Computed values

Q: What does HSE06 give for monoclinic ZrTaPtGe2 (zirconium tantalum platinum germanide) [Cm]?
A: The volume is 17.0 Å³/atom.

Q: What does PET-OMAD-S (machine-learned potential) give for orthorhombic intermetallic LaPdSn2 [Cmcm]?
A: The volume is 24.5 Å³/atom.

Task: estimate the r2SCAN+D3(BJ) result for HfSi2C3 [Imm2].
Answer: volume 11.9 Å³/atom

Q: What does LDA give for triclinic Pb8SeSTe6 [P-1]?
A: The volume is 30.4 Å³/atom.